Calculated properties

We ran r2SCAN on an O atom (bonded to 3 In and 1 Ga; 3.33 Å from the defect) at an O vacancy with one H 3.3 Å away (charge -1; as H on metal; the missing O was bonded to 2 Ga and 1 Zn; the metals nearest to the vacant site are Ga at 1.6 Å, In at 2.0 Å, Ga at 2.2 Å, Zn at 3.3 Å and In at 3.7 Å) in amorphous multicomponent oxide with In, Ga and Zn cations in a mole ratio of 10:1:1 (remark: such values missed their lab check; a learned potential made the glass; it may ionize in a larger cell; metals trap two of the electrons, and in HSE06 such forms are almost never as stable as charge +1; includes a lasting rearrangement of the glass) and found that its ¹⁷O quadrupole coupling constant (C_Q) is -2.24 MHz and its electric field gradient asymmetry parameter is 0.46.

When Ru(tmm)(CO)3* → Ru(CO)3* + tmm* on Ru(10-15) precovered with 8.9 O per nm² (1.69 nm² cell, tmm: trimethylenemethane) is calculated with rev-vdW-DF2 (remark: the layer has a lower arrangement that the search missed; the layer rearranges into a higher form than its reference, and a lower one may exist; the search may have missed a lower arrangement of the layer), the length of the breaking Ru-C bond in the transition state is 3.45 Å, the magnitude of the TS imaginary frequency with the slab atoms held fixed is 82 cm^-1, the net Bader charge on the adsorbate in the activated complex is -0.41 e and the zero-point energy correction to the forward activation energy is -0.06 eV.

When an O atom (neighbours Ga at 1.83 Å (which has 5 O), In at 2.10 Å (6 O), In at 2.15 Å (5 O)) in amorphous InGaZnO4 generated with a cooling rate of 3 K/ps (pristine, quenched model 7, 1 eV broadening, energies calibrated against the measured ZnO peak) is calculated with r²SCAN with a full core hole (remark: not checked against measurements; a learned potential made the glass), the peak absorption cross section at the oxygen K edge (1st peak out of 2) is 0.75 Mb and the σ_peak (O K-edge, 2nd of 2 peaks) is 0.90 Mb.

When the vacancy–Si complex (V_O–Si_Zr) in monoclinic ZrO2 [P21/c, no. 14] (charge +1, spin 1/2, on the O site with 3 Zr at a mean 2.09 Å, about C1 symmetry, nucleus: O with 3 Zr at 2.05 to 2.13 Å, 3.49 Å from the atom with the most spin) is calculated with PBEsol on HSE06 geometries (remark: this charge is never the stable one), the isotropic ¹⁷O hyperfine constant A_iso is -7.48 MHz, the anisotropic ¹⁷O hyperfine coupling constant b (A∥ = a + 2b) is -2.90 MHz, the eQV_zz/h at the ¹⁷O nucleus is 0.75 MHz and the atomic spin population (Voronoi partitioning) is 0.048 electrons.

We ran CCSD(T)//ωB97X-D3(BJ) on e⁻ + Ru(allyl)Br(CO) → [Ru(allyl)Br(CO)]⁻* → RuBr(CO) + allyl⁻, gas phase (remark: not checked against measurements; some of this molecule's thresholds have a large triples correction; a ground state's spin is unsure) and found that its thermochemical reaction threshold ΔE(0 K) is 3.03 eV.

We ran PBE0-D3(BJ) on r²SCAN+rVV10 geometries on one Ar atom in amorphous As2Se3 (at one cell's lowest site, centred 3.25 Å from the nearest atom of the undisturbed glass, closest contact Ar to Se 3.57 Å) (remark: not checked against measurements; a learned potential made the glass) and found that its incorporation energy E_inc (free-gas reference, negative means bound) is -0.17 eV.

When F on O's site in amorphous In-Ga-Zn oxide (In:Ga:Zn = 1:3:2) (at an O site originally bonded to Ga at 1.79 Å, Zn at 1.94 Å, Zn at 2.10 Å, In at 2.41 Å) is calculated with HSE06 (remark: a learned potential made the glass; not checked against measurements; one site in one model), the Fermi level, counted upwards from the conduction band minimum, at which the ion takes two electrons and parts into a neutral O vacancy and a distant ion (charge +1) is -0.02 eV.

We ran LAK on r²SCAN geometries on a Ga atom (bonded to 4 O; 3.63 Å from the defect) at interstitial H (charge +1; as a hydroxyl; nearest metals Zn at 2.4 Å, Zn at 2.4 Å, In at 2.7 Å, In at 2.9 Å and Ga at 3.0 Å) in amorphous multicomponent oxide with In, Ga and Zn cations in a mole ratio of 3:1:1 (remark: such values missed their lab check; a learned potential made the glass) and found that its ⁷¹Ga quadrupole coupling constant (C_Q) is 18.7 MHz.

We ran r²SCAN+rVV10 on the reaction N-H* + SiHMe3 → N-SiMe3* + H2 (first ligand exchange) on β-Si3N4(0001) with 6.0 NH2 and 6.0 NH per nm² (1.50 nm² cell) (remark: this method missed its lab check on barriers) and found that its energy barrier relative to the adsorbed reactants is 1.82 eV, its TS energy relative to isolated reactants is 1.45 eV, its E(TS) − E(adsorbed products) is 2.23 eV and its overall kinetic barrier (largest E_later − E_earlier over all pairs of states, counting desorption) is 1.82 eV.

We ran r²SCAN ΔSCF on r²SCAN+rVV10 geometries on a C atom (in C4H11NSi; bonded to 2 H, N and C; one of 2 alike) of reacted SiH3(NEt2) (split into C4H11NSi (on Ir and O), OH (with O from the slab, with no bond to the surface) and H (on Ir)) on Ir(111)-(2×2)-O (θ = 1/4, fcc sites) (coverage = 0.98/nm2) (remark: its lab check passed, but had no case like this; other products may be lower) and found that its BE(C 1s) relative to the Fermi edge with single-line experimental calibration is 284.93 eV.

When gaseous NI3 (name: nitrogen triiodide) is calculated with G0W0@ωB97X-D3(BJ)//ωB97X-D3(BJ), the binding energy of occupied level 1 counted down from the HOMO, degenerate levels counted once is 9.0 eV, the binding energy of occupied level 2 counted down from the HOMO, degenerate levels counted once is 9.4 eV, the binding energy of occupied level 3 counted down from the HOMO, degenerate levels counted once is 9.8 eV, the binding energy of occupied level 4 counted down from the HOMO, degenerate levels counted once is 10.8 eV, the binding energy of occupied level 5 counted down from the HOMO, degenerate levels counted once is 13.1 eV and the binding energy of occupied level 6 counted down from the HOMO, degenerate levels counted once is 14.2 eV.

When WF6 adsorbate on hydroxylated α-phase Al2O3(0001) with surface densities of 5.1 nm⁻² terminal OH and 5.1 nm⁻² bridging OH (coverage 0.73 per nm², reacted: WOF6 (with O from the surface, on Al)) is calculated with ωB97M-V//r²SCAN+rVV10 (remark: not checked against measurements; other products may be lower), the reactive chemisorption energy, gas-phase reference (negative = exothermic) is -1.50 eV.